## amorphous Ga-Zn oxide (Ga:Zn = 1:5), Zn atom (bonded to 4 O; 3.83 Å from the defect) at interstitial H (charge -1; as a hydroxyl; nearest metals Ga at 2.4 Å, Zn at 2.6 Å, Zn at 2.7 Å, Zn at 2.8 Å and Zn at 2.8 Å)
HSE06 on r2SCAN geometries results
remark: such values missed their lab check; a learned potential made the glass; metals trap two of the electrons, and in HSE06 such forms are almost never as stable as charge +1; includes a lasting rearrangement of the glass
⁶⁷Zn quadrupole coupling constant (C_Q): 18.3 MHz

## amorphous indium-zinc oxide (1:2 In:Zn), Zn atom (bonded to 4 O at 1.96 to 2.11 Å), defect-free, melt-quenched sample 5
LAK on r2SCAN geometries results
remark: such values missed their lab check; a learned potential made the glass; the sign means little, as η is near 1
⁶⁷Zn quadrupole coupling constant (C_Q): 23.2 MHz

## In-Ga-Zn oxide (amorphous, 1:3:2 metal atomic ratio), Zn atom (bonded to 4 O; 3.79 Å from the defect) at interstitial H (charge -1; as H on metal; nearest metals Zn at 1.6 Å, Ga at 1.9 Å, Ga at 2.7 Å, Zn at 2.7 Å and Zn at 3.6 Å)
HSE06 on r2SCAN geometries results
remark: such values missed their lab check; a learned potential made the glass; usually not the lowest form at this charge
⁶⁷Zn quadrupole coupling constant (C_Q): 7.2 MHz

## amorphous InGaZnO4 of low density (5.24 g/cm³), Zn atom (neighbours O at 1.95, 1.99 and 2.03 Å; H at 1.65 Å; nearest metal Ga at 2.74 Å; 1.65 Å from the defect) at an O vacancy with one H 2.1 Å away (charge -1; as H on metal; the missing O was bonded to 2 Ga and 1 Zn; the metals nearest to the vacant site are Ga at 1.4 Å, Ga at 1.4 Å, Zn at 1.9 Å, Ga at 3.8 Å and In at 3.8 Å)
LAK on r2SCAN geometries results
remark: such values missed their lab check; a learned potential made the glass; metals trap two of the electrons, and in HSE06 such forms are almost never as stable as charge +1
⁶⁷Zn quadrupole coupling constant (C_Q): 16.1 MHz
asymmetry parameter of the nuclear quadrupole interaction: 0.83

## amorphous indium-zinc oxide (1:5 In:Zn), Zn atom (bonded to 4 O at 1.90 to 2.20 Å), defect-free, melt-quenched sample 5
LAK on r2SCAN geometries results
remark: such values missed their lab check; a learned potential made the glass; the sign means little, as η is near 1
⁶⁷Zn quadrupole coupling constant (C_Q): -25.1 MHz

## In-Ga-Zn oxide (amorphous, 2:1:3 metal atomic ratio), Zn atom (bonded to 5 O; 2.85 Å from the defect) at an O vacancy holding two H (charge +2; as one H on metal and a hydroxyl; the missing O was bonded to 3 In and 1 Zn; nearest metals In at 2.1 Å, In at 2.1 Å, Zn at 2.5 Å, In at 2.6 Å and Zn at 3.2 Å)
LAK on r2SCAN geometries results
remark: such values missed their lab check; a learned potential made the glass
⁶⁷Zn quadrupole coupling constant (C_Q): -28.7 MHz

## amorphous indium-zinc oxide (2:1 In:Zn), Zn atom (bonded to 4 O; 2.32 Å from the defect) at interstitial H (charge -1; as H on metal; nearest metals Zn at 2.0 Å, In at 2.0 Å, Zn at 2.0 Å, Zn at 2.3 Å and Zn at 3.1 Å)
LAK on r2SCAN geometries results
remark: such values missed their lab check; a learned potential made the glass; it may ionize in a larger cell; usually not the lowest form at this charge
⁶⁷Zn quadrupole coupling constant (C_Q): 34.9 MHz

## In-Ga-Zn oxide (amorphous, 5:1:3 metal atomic ratio), Zn atom (bonded to 4 O; 3.48 Å from the defect) at an O vacancy holding one H (charge -1; as H on metal; the missing O was bonded to 4 In; nearest metals In at 1.8 Å, In at 1.9 Å, In at 2.1 Å, In at 2.8 Å and Ga at 3.7 Å)
LAK on r2SCAN geometries results
remark: such values missed their lab check; a learned potential made the glass; it may ionize in a larger cell; metals trap two of the electrons, and in HSE06 such forms are almost never as stable as charge +1; the sign means little, as η is near 1
⁶⁷Zn quadrupole coupling constant (C_Q): -23.4 MHz